At the vdW-DF-C09 level, Mo2O2ICl7 [P1] (remark: doubtful: the cell and its end members may not have kept one structure) shows a mixing enthalpy with respect to I4 MoOCl4 and I4 MoOI4 of 9.219 meV/atom.